First-principles data

With HSE06, we obtain for the Al0.25Ga0.75N/GaN(0001) heterojunction a valence band offset ΔE_v (positive if lower in GaN) of -0.21 eV and a conduction band offset ΔE_c (positive if lower in GaN) of 0.30 eV.
With HSE06, we obtain for the interface between the GaAs film and the Ge(001) substrate a valence band offset ΔE_v (positive if lower in Ge) of -0.80 eV and a conduction band offset ΔE_c (positive if lower in Ge) of -0.23 eV.
With HSE06, we obtain for the interface of Si0.75Ge0.25 on Si(001) (remark: the alloy is an ordered stand-in) a valence band offset ΔE_v (positive if lower in Si) of 0.20 eV and a conduction band offset ΔE_c (positive if lower in Si) of -0.05 eV.
With HSE06, we obtain for the interface between the Si0.5Ge0.5 film and the Si(110) substrate (remark: the alloy is an ordered stand-in) a valence band offset ΔE_v (positive if lower in Si) of 0.43 eV and a conduction band offset ΔE_c (positive if lower in Si) of -0.05 eV.
With r2SCAN, we obtain for the InAs/GaSb(001) heterojunction a valence band offset ΔE_v (positive if lower in GaSb) of -0.40 eV and a conduction band offset ΔE_c (positive if lower in GaSb) of -0.78 eV.